Calculated properties

the reaction Ti(CH3CH(CH3)O)3(NH2)* → Ti(CH3CH(CH3)O)2(NH2)* + CH3CH(CH3)O* on N/Ti-terminated TiN(100) by harmonic transition-state theory on rev-vdW-DF2 (remark: this method missed its lab check on barriers) -> 200 °C forward rate constant, log10(k/s⁻¹) -4.4, 300 °C forward rate constant, log10(k/s⁻¹) -1.3, 400 °C forward rate constant, log10(k/s⁻¹) 0.9, log₁₀(k_−1/s⁻¹), reverse step, per site with θ = 1 for each reacting adsorbate, T = 300 °C 8.6
loss of one I atom from adsorbed SiI3 to the surface, forming SiI2* and I*, on Si-terminated MoSi2(112) in the tetragonal phase by optB88-vdW//rev-vdW-DF2 (remark: the same calculation in rev-vdW-DF2 missed its lab check) -> forward activation barrier from the adsorbed reactant 0.33 eV
polar orthorhombic (Pca21) HfO2 with Ni on 6.25% of the cation sites and compensating vacancies on 3.12% of the O sites, stress-free, one quasi-random Hf30Ni2O62 cell by r2SCAN+rVV10 (remark: not checked against measurements) -> lattice parameter a 5.209 Å, unit-cell edge b 5.017 Å, c 5.057 Å
a-InGaZnO4 (low density, 4.75 g/cc), O atom (bonded to 1 Ga and 2 Zn; 2.73 Å from the defect) at an O vacancy (charge 0; the missing O was bonded to 2 In and 1 Ga; nearest metals Ga at 1.4 Å, In at 1.7 Å, In at 2.3 Å, Ga at 3.3 Å and Zn at 3.8 Å) by DFT-r2SCAN (remark: such values missed their lab check; a learned potential made the glass) -> ¹⁷O quadrupolar coupling constant C_Q 4.55 MHz, EFG asymmetry parameter η 0.79
beta-trisilicon tetranitride (#176), aluminum–vacancy complex (Al_Si–v_N), charge +1, spin 1/2, on the N site with 3 Si at a mean 1.73 Å, about Cs symmetry, nucleus: N with 3 Si at 1.69 to 1.76 Å, 1.69 Å from the atom with the most spin, mean of 2 alike, the lower in isotropic coupling's size of 2 such by DFT-HSE06 (remark: this charge is never the stable one) -> ¹⁴N principal hyperfine coupling constant (smallest in magnitude) 3.98 MHz, ¹⁴N principal hyperfine coupling constant (middle by magnitude) 4.04 MHz, largest-magnitude principal component of the nitrogen-14 hyperfine interaction 8.37 MHz, core contribution to A_iso(¹⁴N) -1.23 MHz
O vacancy near the monoclinic-HfO2(001)/amorphous-SiO2 interface, 6.2 Å into the amorphous SiO2 from interface 2, at a site bonded to 2 Si, Fermi level at the VBM of monoclinic HfO2, against O2 molecules by HISS (remark: one site in one model; not checked against measurements) -> E_f (q = 0) 5.94 eV
amorphous oxide with a metal composition of In:Ga:Zn = 3:1:1, O atom (bonded to 2 In, 1 Ga and 1 Zn at 1.94 to 2.23 Å), non-defective cell, melt-quench realization 3 by DFT-r2SCAN (remark: such values missed their lab check; a learned potential made the glass) -> ¹⁷O quadrupolar coupling constant C_Q 1.63 MHz, EFG asymmetry parameter η 0.53
oxygen vacancy (V_O) close to the interface between amorphous HfO2 and amorphous InGaZn4O7, site in the amorphous HfO2 film, 5.4 Å off interface 1, CN = 3 (Hf) by TASK (remark: one site in one model; one charge is only metastable; the glass itself may hold the carrier; the same calculation in HSE06 missed its lab check) -> trap energy ET − EV for the +1/0 transition, with respect to the a-InGaZn4O7 valence band 3.04 eV
a-SiO2 with an OH site density of 4.1 sites/nm², reaction OH* + OctPO3H2 → C8H18O3P* + H2O (OctPO3H2 = octylphosphonic acid), supercell area 2.90 nm², p_gas = 10 Pa by transition-state theory on ωB97M-V//r2SCAN+rVV10 (remark: r2SCAN+rVV10 missed its lab check on sticking probabilities; one patch of a glass that a learned potential made; the slab has a lower form; with estimated vibrations) -> Arrhenius activation energy Ea with the adsorbed state as initial state, T = 250 °C 0.95 eV, log10 k_fwd (k_fwd in s⁻¹, adsorbed reactant) at 250 °C 2.6, log10(k_−1/s⁻¹) for the reverse step at 250 °C 6.1, log10 of the reaction probability at 250 °C -2.3
CuAu-I GaAlAs2, substitutional bismuth impurity at the gallium site, ordered alloy by DFT-HSE06 -> photoluminescence linewidth at room temperature for recombination of a conduction-band electron with the defect in charge state +1 0.22 eV
O vacancy near the Al2O3/Ga-terminated GaAs(001) interface, 0.1 Å into the amorphous Al2O3 from interface 1, the upper cation-terminated (001) face of GaAs against Al2O3, total charge +1, reaction: H in the O vacancy → the vacancy + H on a nearby anion by r2SCAN + harmonic transition-state theory (remark: one path at one site in one model; the products have a lower arrangement; only H's modes are counted; no tunnelling; not checked against measurements) -> kinetic isotope effect on the reverse rate constant, kH/kD, at 125 °C 4.6, kinetic isotope effect on the reverse rate constant, kH/kD, at 400 °C 2.6
TiN(001)/amorphous Al2O3/TiN(001) with an excess of 5.2 O atoms nm⁻², Al atom (bonded to 5 O at 1.73 to 2.16 Å; 3.9 Å into the amorphous Al2O3 from the electrode's outer plane) in a stack by LAK ΔSCF on r2SCAN geometries (remark: atoms' shifts narrowly missed their lab check; one small model of the interface; the stack has a lower, rebuilt form; the oxide's binding energies are probably too high) -> binding energy of the aluminum 2p core level from the Fermi energy, calibrated using one experimental line 74.69 eV
reaction Co(acac)2(g) + 2 SiH3CH3(g) → CoSi2(s) + 2 C2H4(g) + 2 C2H2(g) + 4 CO(g) + 7 H2(g), acac: acetylacetonate by r2SCAN+rVV10//rev-vdW-DF2 (remark: this method missed its lab check, putting depositions too far uphill) -> reaction energy without zero-point or thermal corrections 12.82 eV, ΔG_rxn (200 °C, each gas at 1 bar) 3.44 eV, ΔG_rxn (300 °C, each gas at 1 bar) 1.79 eV, ΔG_rxn (400 °C, each gas at 1 bar) 0.14 eV
adsorbed SiHCl2 on Si-terminated TaSi2(10-12) by r2SCAN+rVV10//rev-vdW-DF2 (remark: the same calculation in rev-vdW-DF2 missed its lab check; some starts fell apart, so it may be short-lived) -> formation energy relative to HCl(g), SiH4(g) and H2(g) -2.57 eV
a-HfO2 with an OH site density of 6.7 sites/nm², bis(cyclopentadienyl)dimethylhafnium adsorbed on a full inhibitor layer of (dimethylamino)trimethylsilane (bound by SiMe3(NMe2) + H* → SiC3H9* + C2H7N; 2.5 per nm²), supercell area 1.19 nm², p_gas = 10 Pa by transition-state theory on rev-vdW-DF2//r2SCAN+rVV10 (remark: not checked against measurements; one patch of a glass that a learned potential made; with estimated vibrations) -> log10 of the fractional coverage of physisorbed or chemisorbed intact molecules in equilibrium with the gas at 250 °C, not counting reactions -8.5
vapor-phase ligand metathesis of IrF6 with SiCl4 giving IrClF5 and SiCl3F by r2SCAN-D4//ωB97X-D3(BJ) (remark: not checked against measurements; strong spin-orbit coupling is left out) -> transition-state enthalpy at 298 K (relative to the separated reactants, quartet path, step 1 of 2) 91.9 kJ/mol
bare Mo(110) vs. a-SiO2 (4.1 OH/nm²), initial uptake of MoOCl4 after the inhibitor ethanol (100 Pa; a full layer wherever it stays), precursor pressure of 10 Pa by transition-state theory on rev-vdW-DF2//r2SCAN+rVV10 (no better than guessing on published processes) (remark: this method missed its lab check on sticking probabilities; first steps on ideal surfaces, not a film's selectivity; one patch of a glass that a learned potential made; the slab has a lower form; this approach missed its lab check on selectivity; uptake on Mo(110) is rough) -> log10 of the uptake rate ratio of Mo(110) to SiO2 at 250 °C 2.3, log10 of the uptake rate ratio of Mo(110) to SiO2 at 400 °C 2.9
a-Al2O3 with an OH site density of 7.2 sites/nm², reaction O-H* + MoCl5 → O-MoCl4* + HCl at a full inhibitor layer of hexafluoroacetylacetone (enol) (bound by Hhfac + OH* → C5HO2F6* + H2O; 2.7 per nm²), slab cell with a surface area of 1.11 nm² by HSE06-D3(BJ)//r2SCAN+rVV10 (remark: not checked against measurements; one patch of a glass that a learned potential made; the slab has a lower form) -> apparent activation energy relative to the separated reactants 1.97 eV, activation barrier relative to the adsorbed state 2.44 eV, ETS(inhibited) − ETS(uninhibited), each at its best site 3.42 eV, energy of the adsorbed products relative to the separated reactants 1.50 eV, energy of the separated products relative to the separated reactants 0.90 eV
anatase TiO2 with 2 In for Ti and 2 Sb for Ti in 8 formula units, lowest arrangement found, stress-free, space group P2221, the ideal anatase cell's axes a ≤ b by DFT-PBEsol (remark: the same calculation in r2SCAN+rVV10 missed its lab check) -> a-axis soft-mode frequency 228 cm⁻¹, wavenumber of the soft transverse optical phonon polarised along b 228 cm⁻¹, soft-mode frequency along the c axis 323 cm⁻¹, relative contribution of the soft mode to the lattice dielectric constant along a 0.16, soft-mode dielectric strength normalised to the sum over all polar phonons (E ∥ b) 0.16, proportion of the ionic dielectric response along c arising from the soft phonon 0.16
Si–N bond cleavage in SiH2(NH2)–NHSiH3 (cluster model of H-rich nitride or polysilazane) by HF in aqueous solution, 3 extra explicit H2O, [etchant] = 1 M, associative pathway by ωB97M-V/SMD//B3LYP-D4 (remark: this method missed its lab check) -> ΔE_elec of the reactant complex vs. separated reactants -49.9 kJ/mol, Eel(TS1, Si-F formation) − Eel(separated reactants) -45.6 kJ/mol, relative electronic energy of the first intermediate (adduct, separated reactants = 0) -111.7 kJ/mol, electronic energy of the second transition state relative to the separated reactants (Si-O forms and 2 H transfers) -40.6 kJ/mol, ΔE_elec of INT2 (adduct) vs. separated reactants -118.0 kJ/mol, electronic energy change from the separated reactants to transition state 3 (Si-N bond dissociation) -109.2 kJ/mol
amorphous In-Ga-Zn oxide (In:Ga:Zn = 2:1:1), O atom (bonded to 3 In and 1 Ga; 3.38 Å from the defect) at an O vacancy holding two H (charge 0; as two H on metals; the missing O was bonded to 2 In and 2 Zn; nearest metals Zn at 2.0 Å, In at 2.1 Å, In at 2.2 Å, Zn at 2.5 Å and Zn at 3.4 Å) by DFT-r2SCAN (remark: not checked against measurements; a learned potential made the glass; with the core hole its sign may differ) -> initial-state contribution to the O 1s binding energy shift from the average over O atoms in the defect-free film 0.63 eV, initial-state O 1s core-level binding energy shift relative to the same atom in the defect-free structure 0.21 eV
manganese substituted for titanium at the head-to-tail 90° (101) domain boundary in tetragonal PbTiO3, charge state 0, defect at fractional coordinates (0.5, 0.5, 0.5) of the nonpolar parent cell, one defect per 89 Å² of domain wall by PBEsol on r2SCAN+rVV10 geometries (remark: not checked against measurements) -> binding energy between defect and domain wall, Eb > 0 for attraction 0.075 eV, absolute difference in defect energy between the two domains 0.002 eV
a free-standing (001) film of 6 cation layers cut from tetragonal (P42/nmc) ZrO2, indexed on a 3.6 × 3.6 × 5.2 Å cell, with 4 H2O taken up on each face per 26 Å² cell by r2SCAN+rVV10 (remark: the same calculation in HSE06 missed its lab check; it may have no barrier to the lower form; some molecules are loosely bound and turn easily; sensitive to the arrangement of H; only metastable; the k-mesh can miss a band edge) -> ionisation energy from the bulk band edge (mean of both faces) 7.53 eV
polar orthorhombic (Pca21) Hf0.5Zr0.5O2 with Y on 6.25% of the cation sites and F on 3.12% of the anion sites, stress-free, one quasi-random Hf15Zr15Y2O62F2 cell, uniform polarization reversal with oxygen crossing the cation planes, through Pbcm by DFT-r2SCAN (remark: not checked against measurements) -> activation barrier for ferroelectric switching 153.0 meV per formula unit, end-point energy difference of the switching path (final minus initial) at fixed dopant arrangement 0.9 meV per formula unit, spontaneous polarization Ps (half the switched charge along c) 66.4 μC/cm2
dissociative electron capture by AlH to give Al + H⁻ in the gas phase by r2SCAN-D4//ωB97X-D3(BJ) (remark: not checked against measurements) -> thermodynamic threshold energy at 0 K 2.22 eV
TiCl(NH2)3⁻(g) → Ti(NH2)3(g) + Cl⁻(g) by ωB97M-V//ωB97X-D3(BJ) (remark: not checked against measurements) -> D(0 K) 1.76 eV
monolayer GaTe in the GaSe structure on polar monolayer α-In2Se3, 1×1 on 1×1 cells, the polar layer strained to fit, the polar layer's dipole away from GaSe-type GaTe, which lies on its sixfold side by HSE06 on r2SCAN+rVV10 geometries (remark: not checked against measurements) -> E_VBM relative to the top-surface vacuum level, at k = Γ + 0.23(K − Γ) -5.607 eV, fraction of the VBM state localized on layer 1 from the bottom 11 %, fraction of the VBM state localized on layer 2 from the bottom 89 %, energy of the conduction band bottom at the zone centre with the top-side vacuum level set to zero -5.130 eV, layer-resolved CBM weight (layer 1, numbered bottom to top) 82 %, layer-resolved CBM weight (layer 2, numbered bottom to top) 18 %
Cl at the Rh(111)/β-Si3N4(0001) coincidence interface, solute on the most compressed Rh site, one per 1.56 nm², 25:3 cell match, 30° rotation, Si3N4 strain 2% and 2% by DFT-r2SCAN (remark: not checked against measurements; an idealized interface, with no sites tried inside the Si3N4) -> E_seg vs. substitutional solute in bulk Rh (E_seg < 0: segregation favored) -0.96 eV
an O vacancy near the interface of amorphous Al2O3 on β-Ga2O3(-201), 1.4 Å into the amorphous Al2O3 from interface 1, total charge +1, reaction: H in the O vacancy → the vacancy + H on a nearby anion by DFT-r2SCAN (remark: one path at one site in one model; the products have a lower arrangement; only H's modes are counted; not checked against measurements) -> ΔE_ZPE‡ (forward, H) -0.054 eV, zero-point energy correction to the forward activation energy, with deuterium -0.038 eV, ΔZPE of the reverse barrier with hydrogen -0.184 eV, zero-point vibrational energy correction to the reverse activation barrier, deuterium isotope -0.130 eV, zero-point energy correction to the reaction energy, with hydrogen 0.129 eV, change in reaction energy due to zero-point energy, deuterated 0.092 eV
reaction MoCp(CO)2(NO)* → MoCp(CO)2* + NO* on Mo(321) by harmonic transition-state theory on rev-vdW-DF2 (remark: this method missed its lab check on barriers; it probably has a faster way to split; only an estimate, as no saddle converged) -> 200 °C forward rate constant, log10(k/s⁻¹) 8.1, 300 °C forward rate constant, log10(k/s⁻¹) 9.2, 400 °C forward rate constant, log10(k/s⁻¹) 9.9, log₁₀(k_−1/s⁻¹), reverse step, per site with θ = 1 for each reacting adsorbate, T = 300 °C 6.7, log10 of the reactive sticking coefficient at 300 °C 0.0
short-circuited TiN(111)/Hf0.5Zr0.5O2(001)/TiN(111) capacitor with a polar Pca2_1 film and Ti-terminated electrodes, 8 cation planes thick, ordered alloy, rock-salt TiN strained to fit the film, abrupt single-domain model, polarization counted from cubic fluorite, polarized from bottom to top, with one O vacancy between cation planes 6 and 7 from the bottom, on a site that is fourfold in the bulk, one per 79 Å², neutral cell by LDA on r2SCAN+rVV10 geometries (remark: not checked against measurements; the film became distorted at an interface) -> uncorrected E_vac relative to O2 at 0 K 6.34 eV
the reaction TiCl* + H* → Ti* + HCl* on Al-terminated Al3Ti(110) by r2SCAN+rVV10//rev-vdW-DF2 (remark: the same calculation in rev-vdW-DF2 missed its lab check; a lower minimum lies just before the saddle) -> E_act vs. separately adsorbed reactants 2.44 eV